First-principles data

r2SCAN on HSE06 geometries run on zinc-blende SiGe (F-43m), Co on Si's site, an ordered alloy, charge 0, spin 1/2, about C3v symmetry, nucleus: Ge with 1 Co at 2.35 Å and 3 Si at 2.40 Å, 2.35 Å from the atom with the most spin (remark: may be spin-contaminated; the isotropic part lacks core polarization) finished: a_iso(⁷³Ge) = -33.8 MHz, anisotropic ⁷³Ge hyperfine coupling constant b (A∥ = a + 2b) = -3.56 MHz
HSE06 run on rutile GeO2 (P42/mnm), As on the Ge site neighboring As on the Ge site, charge +1, spin 1/2, about C2v symmetry, nucleus: Ge with 6 O at 1.86 to 1.91 Å, 3.44 Å from the atom with the most spin, mean of 2 alike (remark: this charge is never the stable one; the isotropic part lacks core polarization) finished: a_iso(⁷³Ge) = -17.2 MHz, anisotropic ⁷³Ge hyperfine coupling constant b (A∥ = a + 2b) = -0.31 MHz
r2SCAN on HSE06 geometries run on diamond-cubic Ge, Bi–vacancy pair, at the measured lattice, charge 0, spin 1/2, about Cs symmetry, nucleus: Ge with 4 Ge at 2.45 to 2.48 Å, 4.2 Å from the atom with the most spin, mean of 2 alike (remark: probably depends on the cell's size; sensitive to the k-mesh; rough, as it's sensitive to the k-mesh; the isotropic part lacks core polarization) finished: a_iso(⁷³Ge) = -3.65 MHz, anisotropic ⁷³Ge hyperfine coupling constant b (A∥ = a + 2b) = -1.38 MHz